DFT results

Ca2Cl6InK in R3, #146
functional: r2SCAN meta-GGA
total (electronic + ionic) dielectric constant: 12.0

CdS2Se3Zn4 in R3m, #160
functional: DFT (PBEsol)
remark: doubtful
total (electronic + ionic) dielectric constant: 10.1

Sr4Sb2O in I4mm, +2.4% biaxial strain in the (001) plane
functional: r2SCAN meta-GGA
remark: doubtful: two programs disagree under PBEsol
total (electronic + ionic) dielectric constant: 29.7

wolframite-type InVO4 in P2/c, +1.5% biaxial strain in the (100) plane
functional: DFT (PBEsol)
total (electronic + ionic) dielectric constant: 32.4

BMg3N3 in P63/m, #176
functional: DFT-LDA
total (electronic + ionic) dielectric constant: 12.0

CdP2O6 in P-31m
functional: r2SCAN+D4
total (electronic + ionic) dielectric constant: 9.4

Al3As2InP2 in R3m, #160
functional: DFT (PBEsol)
total (electronic + ionic) dielectric constant: 11.8

RbBeCl3 in Cmc21, +1.6% uniaxial strain along [001]
functional: DFT (PBEsol)
total (electronic + ionic) dielectric constant: 5.8

Ba3In2P4 in C2/c, #15
functional: DFT (PBEsol)
remark: doubtful
total (electronic + ionic) dielectric constant: 21.1

Mg4O8PbSi in P3m1, #156
functional: DFT (PBEsol)
total (electronic + ionic) dielectric constant: 14.4

Ca4Se5Sr2Te in C2, #5
functional: r2SCAN meta-GGA
total (electronic + ionic) dielectric constant: 11.6

Sr4SeTe3 in Cmmm
functional: DFT (PBEsol)
total (electronic + ionic) dielectric constant: 12.0

O8SSb6 in R-3, #148
functional: r2SCAN meta-GGA
total (electronic + ionic) dielectric constant: 68.6

AlCaNbO6Sr in F-43m, #216
functional: r2SCAN+D3(BJ)-ATM
total (electronic + ionic) dielectric constant: 60.5

AlGe2O7Sc in C2, #5
functional: r2SCAN meta-GGA
total (electronic + ionic) dielectric constant: 15.0

CdMgSe2 in P-4m2, #115
functional: r2SCAN meta-GGA
total (electronic + ionic) dielectric constant: 8.2

BaBiO6SrTa in R3, #146
functional: DFT (PBEsol)
remark: doubtful: two programs disagree under PBEsol
total (electronic + ionic) dielectric constant: 59.9

Ag2S4SiSr in I222, #23, in the unit cell of BaAg2SiS4
functional: DFT (PBEsol)
remark: doubtful
total (electronic + ionic) dielectric constant: 17.0

Mg2SnSiN4 in I-42m, -4.5% uniaxial strain along [100], other dimensions held
functional: r2SCAN+D3(BJ)
total (electronic + ionic) dielectric constant: 8.4

Br3ClF4Rb2Sc2 in I4mm, #107, (001) biaxial strain, ε = -4.5%
functional: r2SCAN meta-GGA
total (electronic + ionic) dielectric constant: 7.9

Al2As2GaP in I-4m2, #119
functional: DFT (PBEsol)
total (electronic + ionic) dielectric constant: 12.4

GeHf2O8Ti in Cmm2, #35
functional: r2SCAN meta-GGA
remark: doubtful: two programs disagree under PBEsol
total (electronic + ionic) dielectric constant: 44.3

F6MgTi in Fm-3m, #225
functional: DFT (PBEsol)
total (electronic + ionic) dielectric constant: 6.2

Fr3SeTe in P-6, #174
functional: DFT (PBEsol)
remark: doubtful
total (electronic + ionic) dielectric constant: 8.6